DFT results

SevenNet-0 (machine-learned potential) gives aluminum at the silicon position (Al<sub>Si</sub>) in Si1 Ti3 (No. 63) (1-in-8 replacement) an energy of substitution of 0.8 eV. rev-vdW-DF2 gives Ir1 Ni1 Sc1 Y1 (No. 216) an average DOS within approximately ±0.2 eV of the Fermi level of 0.542 states/eV per atom and an average Fermi velocity of 5.742 10⁵ m/s.